DFT results

* Cu₂SnBr₆ (copper tin bromide) [C2/m]: r2SCAN+rVV10 net magnetic moment μ 0.00 μB per atom
* Zr₄H₃ (zirconium hydride) [I4₁/amd]: r2SCAN net magnetic moment μ 0.00 μB per atom
* NiIn2S4 [P-3m1]: r2SCAN+rVV10 net magnetic moment μ 0.00 μB per atom
* MgFeMo₂O₈ (magnesium iron molybdenum oxide) [C2/m]: r2SCAN+U (remark: the magnetic order is undecided) net magnetic moment μ 0.33 μB per atom
* Ce₂YScO₆ (cerium yttrium scandium oxide) [P2₁/c]: r2SCAN net magnetic moment μ 0.20 μB per atom
* Cu3Mn2In3Te8 [C2]: r2SCAN net magnetic moment μ 0.00 μB per atom
* Cs3Co2(ClO4)Cl6 [Cmm2]: r2SCAN+U+rVV10 net magnetic moment μ 0.00 μB per atom
* Rb₂LiMoCl₆ (rubidium lithium molybdenum chloride) [P3̄m1]: r2SCAN+U+rVV10 net magnetic moment μ 0.00 μB per atom